Ti2Nb3O7(PO4)3 (P2/c)
functional: r2SCAN meta-GGA
electron polaron level depth (E$_{CBM}$ − ε$_{pol}$): 0.68 eV